Q: What does PBEsol on r2SCAN geometries give for interstitial silver (Ag_i) diffusion in molybdenum disilicide (MoSi2) (space group I4/mmm) (remark: not checked against measurements; may not be converged with the cell's size)?
A: The solution energy at the highest saddle point, relative to bulk Ag is 9.02 eV.

Task: estimate the RPBE on r2SCAN geometries result for interstitial cobalt (Co_i) diffusion in zirconium diboride (ZrB2) (space group P6/mmm) (remark: not checked against measurements; may not be converged with the cell's size).
Answer: solution energy at the highest saddle point, relative to bulk Co 7.61 eV

Q: What does PBEsol on r2SCAN geometries give for interstitial ruthenium (Ru_i) diffusion in tantalum (Ta) (space group P42/mnm) (remark: not checked against measurements)?
A: The solution energy at the highest saddle point, relative to bulk Ru is 3.41 eV.